{"formula": "CF₄ adsorbed on the fluorinated m-HfO₂(1̄11) surface with a surface F density of 18.3 nm⁻²", "case": "molecular adsorption, coverage 0.76 nm⁻²", "xc": "rev-vdW-DF2//r²SCAN+rVV10", "remark": "not checked against measurements; the surface is metastable, as it has a lower form", "adsorption energy, defined as E(adsorbate/surface) − E(surface) − E(free adsorbate) [eV]": -0.18}
{"formula": "AlN:B (layered hexagonal, planarity enforced, 8.33% of cation sites, adjacent (0001) planes filled sequentially)", "case": "supercell of Al₄₄B₄N₄₈, σ_ij = 0 for all components", "xc": "DFT-LDA", "remark": "not checked against measurements", "energy above the wurtzite phase [meV per formula unit]": 256.8}
{"formula": "amorphous In-Ga-Zn-O (In:Ga:Zn = 2:1:3)", "case": "In atom (with a share of the trapped electrons; neighbours O at 2.12, 2.23, 2.29 and 2.51 Å; H at 2.33 Å; nearest metal In at 2.98 Å; 2.1 Å from the defect) at an O vacancy holding one H (charge -1; as H on metal; the missing O was bonded to 2 In and 1 Zn; nearest metals Zn at 1.8 Å, In at 2.1 Å, In at 2.3 Å, In at 3.3 Å and In at 3.4 Å)", "xc": "HSE06 on r²SCAN geometries", "remark": "such values missed their lab check, which had only other elements; a learned potential made the glass; metals trap two of the electrons, and in HSE06 such forms are almost never as stable as charge +1; includes a lasting rearrangement of the glass; the sign means little, as η is near 1", "¹¹⁵In quadrupolar coupling constant C_Q [MHz]": 243, "quadrupolar asymmetry": 0.99}
{"formula": "the reaction Mo(NH)Cl4* + H* → Mo(NH)Cl3* + HCl* on Mo/N-terminated β-Mo2N(001)", "xc": "RPBE//rev-vdW-DF2", "remark": "this method puts whole depositions too far uphill; the program warned about an electronic state", "reaction energy E_rxn, non-interacting separate adsorbates [eV]": 1.26}
{"formula": "the gas-phase reaction Pb(OtBu)2 → Pb(OH)(OtBu) + Me2C=CH2", "xc": "r²SCAN-D4//PBE0-D3(BJ)", "remark": "not checked against measurements", "reaction enthalpy change, ΔH_rxn (298 K) [kJ mol⁻¹]": 60.5}
{"formula": "the gas-phase dissociation WF5(SMe)⁺ → WF5⁺ + SMe", "xc": "ωB97M-V//ωB97X-D3(BJ)", "remark": "not checked against measurements", "dissociation energy D_0 [eV]": 1.94}
{"formula": "bilayer of H-MoSTe (Te-Mo-S from the bottom) on WSe2 in AbA AbA stacking", "case": "stacking notation starts at the bottom, capitals mark anions, common in-plane lattice imposed on the layers", "xc": "r²SCAN+rVV10", "remark": "not checked against measurements", "relative energy with respect to AbA BcB stacking [meV per unit cell]": 62.63, "vertical separation between the closest atomic planes of neighboring layers [Å]": 4.055, "electrostatic potential step Δφ across the slab (vacuum above minus below) [mV]": -1471.7}
{"formula": "the Σ27 (115)[1-10] symmetric tilt grain boundary in rock-salt MgO", "xc": "r2SCAN meta-GGA", "remark": "not checked against measurements", "work of separation into two free surfaces [J m-2]": 1.40}
{"formula": "SbMe3 adsorbed on bare Cu(111)", "case": "molecular adsorption, coverage 1.14 nm⁻²", "xc": "r²SCAN+rVV10", "slab deformation energy [eV]": 0.01, "molecular deformation energy on adsorption [eV]": 0.05, "E_int between the deformed adsorbate and surface [eV]": -1.60, "nonlocal dispersion contribution to the adsorption energy [eV]": -0.50}
{"formula": "gaseous dichlorobis(cyclopentadienyl)hafnium (HfCp2Cl2)", "case": "C atom (bonded to H, 2 C and Hf; one of 10 alike), molecule in vacuo", "xc": "r²SCAN+rVV10", "C–H bond length [Å]": 1.08, "minimum bond distance r_min(C–C) [Å]": 1.41, "upper end of the C–C bond-length range [Å]": 1.42, "C–Hf bond length [Å]": 2.51}
{"formula": "gaseous tris(tert-butyl)gallium (Ga(tBu)3)", "case": "Ga atom (bonded to 3 C), molecule in vacuo", "xc": "PBEsol ΔSCF on r²SCAN+rVV10 geometries", "remark": "its lab check passed, but lacked some of these elements", "Ga 2p3/2 core-level shift with respect to Ga bound to 3 C in gaseous Ga(CH3)3 [eV]": -0.70}
{"formula": "bare Mo(110) slab", "case": "F atom (bonded to 3 Mo of the surface) of adsorbed atomic F, surface coverage 0.89 nm⁻²", "xc": "r²SCAN ΔSCF on r²SCAN+rVV10 geometries", "remark": "not checked against measurements", "F 1s core-electron binding energy shift (ΔCEBE) relative to F bound to H in an isolated HF molecule once the adsorbate-free substrate's work function is added [eV]": -5.03, "F 1s XPS shift due to initial-state effects, relative to H-bound F in HF vapor, after adding the work function of the surface without adsorbate [eV]": 0.73, "final-state term of ΔBE(F 1s) vs. F bonded to H in gas-phase HF, after adding the work function Φ of the adsorbate-free surface [eV]": -5.76}
{"formula": "MFM capacitor at 0 V (ferroelectric: tetragonal P4mm BaTiO₃ (001), both electrodes: Rh (001))", "case": "16 cation planes thick, ending in TiO2 below and BaO above, fcc Rh strained to fit the film, abrupt single-domain model, polarized toward the top interface", "xc": "RPBE on r²SCAN+rVV10 geometries", "remark": "not checked against measurements", "internal electric field along the film normal (positive along the polarization) [MV/cm]": 1.0}
{"formula": "a-HfO₂/1L-WSe₂ heterostructure", "case": "Hf atom (bonded to 8 O at 1.92 to 2.75 Å; 2.6 Å into the amorphous HfO2 from the interface) in a stack", "xc": "HSE06 on HSE06+D3(BJ) geometries", "remark": "one small model of the interface", "ground-state intrinsic atomic orbital (IAO) charge on the hafnium atom [e]": 1.57}
{"formula": "amorphous InGaZnO4", "case": "O atom (bonded to 2 In, 1 Ga and 1 Zn; 3.10 Å from the defect) at interstitial H (charge +1; as a hydroxyl; nearest metals Zn at 2.2 Å, Zn at 2.4 Å, In at 2.5 Å, Ga at 2.7 Å and Ga at 2.8 Å)", "xc": "r2SCAN meta-GGA", "remark": "such values missed their lab check; a learned potential made the glass", "oxygen-17 quadrupolar coupling C_Q [MHz]": 2.65, "quadrupolar asymmetry": 0.63}
{"formula": "pristine Si(001)(2×1)", "case": "band of the antisymmetric Si-Cl stretch of Cl bonded to Si (one mode per cell) at the reacting site after the step SiH2Cl2(g) → SiHCl2* + H* (at the two atoms of one dimer (bare Si and bare C)), cell covering 2.4 square nanometres", "xc": "DFT (PBEsol)", "remark": "the product may have lower forms", "average length of the stretching bonds [Å]": 2.059}
{"formula": "4H-SiC", "sg": "P63mc", "case": "P on Si's site next to interstitial N, 4H polytype, charge +1, spin 1/2, on the quasi-cubic site of Si, about C1 symmetry, nucleus: P with 4 C at 1.73 to 1.82 Å, part of the defect, 1.73 Å from the atom with the most spin", "xc": "HSE06 hybrid DFT", "remark": "the isotropic part lacks core polarization", "³¹P principal hyperfine coupling constant (smallest in magnitude) [MHz]": -72.3, "median-magnitude eigenvalue of A(³¹P) [MHz]": -75.7, "³¹P A-tensor principal component of greatest magnitude [MHz]": -84.7}
{"formula": "rock salt GaN with Ca on 8.33% of the cation sites and Ge on 8.33% of the cation sites", "case": "stress-free, one quasi-random Ga40Ca4Ge4N48 cell", "xc": "r²SCAN+rVV10", "remark": "this method missed its lab check", "energy above the wurtzite phase [meV per formula unit]": 702.3}
{"formula": "gas-phase dissociative ionization e⁻ + MoO2Cl(NEt2) → MoO2(NEt2) + Cl⁺ + 2 e⁻", "xc": "PBE0-D3(BJ)//ωB97X-D3(BJ)", "remark": "not checked against measurements", "thermochemical threshold E_th(0 K) [eV]": 17.32}
{"formula": "Ni₃Pb₂S₂", "sg": "#166", "case": "r2SCAN-relaxed structure", "xc": "HSE06 + Boltzmann transport with a constant mean free path", "remark": "the same calculation in r2SCAN missed its lab check", "low-field Hall coefficient R_0 for H ∥ a at T = 295 K [×10⁻¹⁰ m³/C]": -1.18, "R_H (ordinary, B → 0, B ∥ c, T = 295 K, negative if electron-like) [×10⁻¹⁰ m³/C]": -4.93, "ordinary Hall effect (OHE) coefficient averaged over orientations at 295 K (weak field, negative for electrons) [×10⁻¹⁰ m³/C]": -2.43}
{"formula": "SiH₃SiH₂SiH₂* → SiH₃SiH₂* + SiH₂* step on the Si-terminated ZrSi₂(021) slab (bulk axes ordered c < a < b)", "xc": "RPBE//rev-vdW-DF2", "barrier height from the adsorbed reactant to the transition state [eV]": 0.61}
{"formula": "non-crystalline SiO₂ with 4.1 surface OH groups per square nanometer", "case": "WF6 adsorbed on a full inhibitor layer of bis(dimethylamino)dimethylsilane (bound by SiMe2(NMe2)2 + H* → SiC4H12N* + C2H7N; 2.1 per nm²), cell footprint 1.45 nm²", "xc": "rev-vdW-DF2//r²SCAN+rVV10", "remark": "not checked against measurements; one patch of a glass that a learned potential made; the slab has a lower form", "adsorption energy for molecular (undissociated) adsorption, negative if favorable [eV]": -0.36}
{"formula": "surface reaction SiCH₂CHCH₂_ads → CH₂CHCH₂_ads + Si_ads on NiSi(111) terminated by both Ni and Si atoms", "xc": "r²SCAN+rVV10//rev-vdW-DF2", "remark": "the same calculation in rev-vdW-DF2 missed its lab check; a pose that displaces a surface atom is lower", "barrier height from the adsorbed reactant to the transition state [eV]": 0.33}
{"formula": "iridium", "sg": "#225", "case": "Re on Ir's site at the top of the slip by 1/6[11-2] on (111)", "xc": "RPBE on r²SCAN geometries", "remark": "not checked against measurements", "segregation energy at the site closest to the fault plane (negative = bound) [eV]": 0.103, "segregation energy at the lowest-energy site near the fault (negative = bound) [eV]": -0.119}
{"formula": "dipolar dissociation (DD) channel e⁻ + HOCO → [OH]⁻ + [CO]⁺ + e⁻ (gas phase)", "case": "parent molecule: hydroxyformyl radical", "xc": "ωB97M-V//ωB97X-D3(BJ)", "remark": "not checked against measurements; unsure, as CCSD(T) disagrees", "thermochemical threshold E_th(0 K) [eV]": 13.52}
{"formula": "alpha-aluminum oxide", "case": "arsenic substituting for aluminum, charge -1, spin 1/2, about C3 symmetry, nucleus: Al with 6 O at 1.87 to 1.98 Å, 3.19 Å from the atom with the most spin", "xc": "PBEsol on HSE06 geometries", "remark": "the isotropic part lacks core polarization", "isotropic component of the aluminum-27 hyperfine interaction [MHz]": -3.82, "b(²⁷Al) = (A_∥ − A_iso)/2 [MHz]": 1.12}
{"formula": "Al₀.₈₃Sc₀.₁₇N in the NaCl (B1) structure containing 50% gallium on the metal sites", "case": "zero stress, one Ga₂₄Al₁₆Sc₈N₄₈ special quasirandom structure (SQS)", "xc": "r²SCAN+rVV10", "a-axis lattice constant [Å]": 4.211}
{"formula": "CCN(a) → CN(a) + C(a) on the Si-terminated (111) face of the C54 polymorph of TiSi₂", "xc": "rev-vdW-DF2", "remark": "this method missed its lab check; the surface itself rearranges", "barrier height from the adsorbed reactant to the transition state [eV]": 0.96}
{"formula": "Cu2O(100) with 5.6 bridging OH per nm² (a model of copper's native oxide)", "case": "reaction O-H* + Hf(NMe2)4 → O-Hf(NMe2)3* + HNMe2 (Hf(NMe2)4 = tetrakis(dimethylamido)hafnium) at a full inhibitor layer of 3-hexyne (bound by hexyne + H* → C6H11*; 2.8 per nm²), less one molecule per cell,, 1.43 nm² cell", "xc": "optB88-vdW//r²SCAN+rVV10", "remark": "not checked against measurements", "TS energy relative to separated reactants [eV]": -0.46, "activation barrier from the adsorbed state [eV]": 0.60, "ΔE_r for forming the adsorbed products from the non-interacting reactants [eV]": -1.29, "reaction energy from the separated reactants to the separated products [eV]": -0.93}
{"formula": "H₂O* + Cl* → HCl* + OH* on Al-terminated RuAl(100)", "xc": "harmonic transition-state theory on r²SCAN+rVV10//rev-vdW-DF2", "remark": "the same calculation in rev-vdW-DF2 missed its lab check on barriers; a lower minimum lies just before the saddle", "log10 k_fwd (s⁻¹ per site, unit coverages) at 200 °C": 3.2, "log10 k_fwd (s⁻¹ per site, unit coverages) at 300 °C": 5.0, "log10 k_fwd (s⁻¹ per site, unit coverages) at 400 °C": 6.2}
{"formula": "a single Rh adatom on Rh(111) with Ti in a quarter of its top layer", "xc": "r²SCAN+rVV10", "remark": "this method missed its lab check on metal adatoms; the program warned about an electronic state; the slab's magnetism may be an artefact; the added element's arrangement is assumed", "ΔE_ads from the free atom (negative = exothermic) [eV]": -4.845}
{"formula": "[Fe(C₄H₅O₆)(H₂O)₄]²⁺(aq) ⇌ [Fe(C₄H₄O₆)(H₂O)₄]⁺(aq) + H⁺(aq)", "case": "ligand, in any protonation state: L-tartrate", "xc": "PBE0-D3(BJ)/SMD//B3LYP-D4 with 12 explicit outer waters", "remark": "the same calculation in ωB97M-V/SMD missed its lab check; the method's mean absolute error on like measurements is 2.2 log units", "acidity constant pK_a at 25 °C": 0.9}